crystal, space group, system, method, result
stannite-type Cu2HgSiTe4, -, temperature: 300, r2SCAN+rVV10, "phonon thermal conductivity κph in the direction where it is highest, from the Boltzmann equation with r2SCAN at 300 K 2.82 W/mK; isotopically pure average lattice thermal conductivity at 300 K (r2SCAN, BTE) 2.62 W/mK; fractional four-phonon contribution to the inverse lifetime of heat-carrying phonons at 300 K from Boltzmann transport theory at the r2SCAN level 21.9 %; phonon mean-free-path at a normalised accumulated thermal conductivity of 0.5 at 300 K (Peierls–Boltzmann equation, r²SCAN) 78.0 nm; a-axis lattice thermal conductivity at 300 K (r2SCAN, phonon BTE) 2.82 W/mK; κph(300 K) parallel to b from the Peierls–Boltzmann equation at the r²SCAN level 2.82 W/mK"
Sr7LaTa4Nb2V2O24, "C2, No. 5", -, r²SCAN, mass density 6.91 g/cm³; energy relative to competing phases 42 meV/atom; cohesive energy Ec 6.64 eV per atom; electronic DOS g(EF) 0.09 per eV per atom
InSb2Se4Cl, "C2/m, No. 12", -, r²SCAN, computed band gap 1.32 eV
AgPa3N4S2, "I-4m2, No. 119", -, "HSE06, of the electrons alone, at long wavelengths", birefringence δ 0.214; refractive index n 3.009